Simulation summary

intermediate in the gas-phase ligand-exchange reaction ScCl₃ + AlH(CH₃)₂ → ScHCl₂ + Al(CH₃)₂Cl, on the singlet surface, new bonds made with the old ones still present; PW6B95-D3(BJ)//ωB97X-D3(BJ) (remark: not checked against measurements); enthalpy relative to the separated reactants at 298 K: -156.9 kJ mol⁻¹
fluorinated m-HfO₂(1̄11) with 18.3 F/nm², ligand transfer F* + BBr3 → Br* + BFBr2, which hands Br to a top Hf atom (originally bonded to 5 F and 3 O), simulation cell with a 1.31 nm² cross-section parallel to the surface; HSE06-D3(BJ)//r²SCAN+rVV10 (remark: r2SCAN+rVV10 missed its lab check on barriers; a lower path may exist; a surface atom is also pulled from its site; the starting site has a lower form; the surface is metastable, as it has a lower form); reaction barrier with respect to the adsorbed reactant: 0.76 eV; saddle-point energy relative to the separated reactants: 0.18 eV; transition-state energy relative to the adsorbed products: 0.67 eV
oxygen vacancy in amorphous indium–gallium–zinc oxide (In:Ga:Zn atomic ratio 1:1:4), avg. over sites; r²SCAN + transition-state theory (remark: a learned potential made the glass; not checked against measurements); log10 rate constant (s⁻¹) at 100 °C for the lowest-barrier vacancy migration step, q = +2: 5.3; log10 rate constant (s⁻¹) at 250 °C for the lowest-barrier vacancy migration step, q = +2: 7.5; log10 rate constant (s⁻¹) at 400 °C for the lowest-barrier vacancy migration step, q = +2: 8.8
H adsorbed on the Ru(0001) surface with 1.3 preadsorbed EtCp ligands per nm², 1.59 nm² of surface per periodic cell; rev-vdW-DF2; minimum adsorbate–surface H–Ru distance: 1.90 Å
the reaction RhCl(CO)2* → Rh(CO)2* + Cl* on Rh(111) precovered with 4.0 NH per nm², 1.01 nm² cell; optB88-vdW//rev-vdW-DF2 (remark: the same calculation in rev-vdW-DF2 missed its lab check on clean surfaces' barriers); transition-state energy relative to the adsorbed reactant: 0.53 eV; energy of the activated complex relative to the reactant in the gas phase: -2.91 eV; E_TS(covered) − E_TS(clean), both relative to the gas phase: 0.39 eV
amorphous In-Ga-Zn-O (In:Ga:Zn = 2:1:1), Ga atom (neighbours O at 1.84, 1.86, 1.90, 2.06 and 2.23 Å; nearest metal Ga at 2.86 Å), pristine, quenched model 1; r2SCAN (remark: not checked against measurements; a learned potential made the glass); Ga 1s binding energy shift in the initial-state approximation, relative to the Ga mean in the pristine film: 0.33 eV
gas-phase reaction Ir(acac)(cod) → Ir(cod) + acac, acac: acetylacetonato, cod: 1,5-cyclooctadiene; a collision-limit estimate on PBE0-D3(BJ) (remark: not checked against measurements); upper limit of log10 k∞ (k∞ in s⁻¹) at 200 °C: -31.4; upper limit of log10 k∞ (k∞ in s⁻¹) at 300 °C: -22.1; upper limit of log10 k∞ (k∞ in s⁻¹) at 400 °C: -15.6
amorphous SiO2 with 4.1 OH per nm², reaction O-H* + benzaldehyde → O-(benzaldehyde·H)*, 1.45 nm² cell, gas at 10 Pa; transition-state theory on optB88-vdW//r²SCAN+rVV10 (remark: r2SCAN+rVV10 missed its lab check on sticking probabilities; one patch of a glass that a learned potential made; the slab has a lower form); activation energy for reaction out of the adsorbed state from the Arrhenius equation at 250 °C: 1.38 eV; log10 of the rate constant from the adsorbed state in s⁻¹ at 250 °C: -0.4; decadic logarithm of the reverse reaction rate constant, k in s⁻¹, at 250 °C: 6.1; log10(forward TOF / s⁻¹) at 250 °C, without the back reaction: -1.0
gaseous GaCl3(SMe2)⁺, doublet, in loosely held pieces, cation of: trichloro(dimethyl sulfide)gallium; ωB97X-D3(BJ); Hirshfeld charge on Ga: 0.56 e; minimum Hirshfeld charge on a single Cl atom: -0.14 e; most positive chlorine Hirshfeld atomic charge: -0.10 e; unpaired spin population on gallium from Hirshfeld analysis: 0.01; lowest Hirshfeld spin population among the chlorine atoms: 0.00; maximum Hirshfeld net spin (α − β) at any one chlorine centre: 0.12
an isolated pair of neutral C and Hg atoms, lowest electronic state found, head-on collision, by centre-of-mass energy; scalar-relativistic ωB97M-V (remark: not checked against measurements); turning-point distance for a collision energy of 1 eV: 1.699 Å; turning-point distance for a collision energy of 3 eV: 1.560 Å; turning-point distance for a collision energy of 10 eV: 1.349 Å; turning-point distance for a collision energy of 30 eV: 1.126 Å; turning-point distance for a collision energy of 100 eV: 0.875 Å; turning-point distance for a collision energy of 300 eV: 0.666 Å
H abstraction from adsorbed cyclo[CH₂CH₂CH₂CH₂CH₂CH] giving adsorbed cyclo[CH₂CH₂CH₂CH₂CHCH] and adsorbed H on Ru/Si-terminated CsCl-type RuSi(110); optB88-vdW//rev-vdW-DF2 (remark: not checked against measurements); reaction energy for separately adsorbed reactants and products: 0.22 eV
gas-phase reaction BH(NMe2)2 → BH(NMe2) + NMe2; a collision-limit estimate on ωB97M-V//PBE0-D3(BJ) (remark: not checked against measurements); upper limit of log10 k∞ (k∞ in s⁻¹) at 200 °C: -32.4; upper limit of log10 k∞ (k∞ in s⁻¹) at 300 °C: -23.2; upper limit of log10 k∞ (k∞ in s⁻¹) at 400 °C: -16.8
amorphous In-Ga-Zn-O (In:Ga:Zn = 3:1:2), O atom (bonded to 3 In and 1 Zn; 3.88 Å from the defect) at an O vacancy holding one H (charge -1; as H on metal; the missing O was bonded to 2 In and 1 Ga; nearest metals Ga at 1.8 Å, In at 2.2 Å, In at 2.4 Å, Ga at 3.4 Å and Zn at 3.5 Å); HSE06 on r²SCAN geometries (remark: such values missed their lab check; a learned potential made the glass; it may ionize in a larger cell; metals trap two of the electrons, and in HSE06 such forms are almost never as stable as charge +1); ¹⁷O NMR quadrupolar coupling parameter C_Q: -1.54 MHz
Ti3SiC2 in P63/mmc, Co migration by the vacancy mechanism, on Si's site, paired with a vacancy of Si; r2SCAN (remark: this method missed its lab check; a lower path may be missing); E_a for diffusion at constant c_v: 0.68 eV
anatase cell of 8 TiO₂ units with 1 Be and 2 Ta occupying Ti positions, stress-free P1 structure, lowest-energy arrangement identified, parent anatase axes, a ≤ b; LDA (remark: the same calculation in PBEsol on the r2SCAN+rVV10 structure missed its lab check); high-frequency dielectric constant along a: 5.99; ion-clamped dielectric constant along b: 6.11; ε_∞ (E ∥ c): 5.54
atomic N adsorbed on Co/Si-terminated CoSi(100) precovered with 9.4 SiCl per nm², 1.17 nm² cell; optB88-vdW//rev-vdW-DF2 (remark: the same calculation in rev-vdW-DF2 missed its lab check on clean surfaces); E_f (vs. NH₃(g), H₂(g)): 1.35 eV; change in E_ads with respect to the pristine surface (positive = less strongly bound): 0.67 eV
4H-SiC, substitutional Mg on the Si site (MgSi), at a cubic (k) Si lattice site, total spin moment 3 μB in the +1 charge state and 2 μB in the 0 charge state; DD-r²SCAN (remark: from an extrapolated curve; such barriers missed their lab check, and real ones can be far lower); classical hole-capture energy barrier from the crossing of the configuration-coordinate curves, initial charge 0: 0.02 eV
amorphous InGaZnO₄, O atom (bonded to 2 In, 1 Ga and 1 Zn; 3.99 Å from the defect) at interstitial H (charge -1; as a hydroxyl; nearest metals Zn at 2.2 Å, Ga at 2.2 Å, Ga at 2.6 Å, Zn at 2.8 Å and In at 3.1 Å); r2SCAN (remark: not checked against measurements; a learned potential made the glass; metals trap two of the electrons, and in HSE06 such forms are almost never as stable as charge +1; includes a lasting rearrangement of the glass; without the cell's charged background, about 0.2 eV higher per unit of positive charge; with the core hole its sign may differ); O 1s binding energy shift in the initial-state approximation, relative to the O mean in the pristine film: 0.20 eV; initial-state contribution to the O 1s binding energy shift, referenced to the same atom with no defect present: -0.05 eV
gaseous MgCl(OH), name: chloro(hydroxo)magnesium; ωB97M-V//ωB97X-D3(BJ); cation relaxation energy (E_relaxed − E_neutral geometry): -0.48 eV; E(anion//anion) − E(anion//neutral): -0.44 eV
non-crystalline In-Ga oxide of metal composition In:Ga = 1:5, O atom (of those within 4 Å) whose 1s level changes most at an O vacancy (charge +2); LAK ΔSCF on r²SCAN geometries (remark: not checked against measurements; a learned potential made the glass; without the cell's charged background, about 0.2 eV higher per unit of positive charge; some sites aren't minima in HSE06; some sites include a lasting rearrangement of the glass); ΔE_B(O 1s) relative to the O average in the defect-free film (mean of 8 sites): 0.32 eV; O 1s core-level binding energy shift relative to the O average in the defect-free film (minimum over 8 sites): -0.86 eV; ΔBE(O 1s) relative to the O mean in the defect-free film (max of 8 sites): 1.00 eV
non-crystalline In-Ga oxide of metal composition In:Ga = 1:2, O atom (bonded to 1 In and 2 Ga; 2.76 Å from the defect) at an O vacancy holding one H (charge +1; as H on metal; the missing O was bonded to 1 In and 3 Ga; nearest metals Ga at 2.1 Å, Ga at 2.1 Å, In at 2.2 Å, Ga at 2.4 Å and Ga at 3.2 Å); r2SCAN (remark: such values missed their lab check; a learned potential made the glass); ¹⁷O NMR quadrupolar coupling parameter C_Q: 5.23 MHz; asymmetry parameter of the nuclear quadrupole interaction: 0.37
the aqueous cleavage of the Si-O bond of Si(OSiH3)(OH)2-OSiH3 (a cluster model of SiO2) by water (helped by HF), 3 further explicit waters, etchant at 1 mol/L, associative path; ωB97M-V/C-PCM//B3LYP-D4 (remark: this method missed its lab check); ΔG of the product complex vs. separated reactants (25 °C): 39.3 kJ mol⁻¹
wurtzite ZnO with Li on 4.17% of the cation sites and Ga on 4.17% of the cation sites, stress-free, one quasi-random Zn44Li2Ga2O48 cell; r²SCAN+rVV10; mean Born effective charge of zinc at right angles to the c axis: 2.08 e; average Born effective charge of Zn, ∥ c: 2.12 e; mean Born effective charge of lithium at right angles to the c axis: 1.03 e; average Born effective charge of Li, ∥ c: 1.08 e; mean Born effective charge of gallium at right angles to the c axis: 2.75 e; average Born effective charge of Ga, ∥ c: 2.80 e
gas-phase ion-pair formation e⁻ + ZnMe(OCH2CF3) → Zn(OCH2CF3)⁻ + CH3⁺ + e⁻; ωB97M-V//ωB97X-D3(BJ) (remark: not checked against measurements); thermodynamic threshold energy at 0 K: 10.91 eV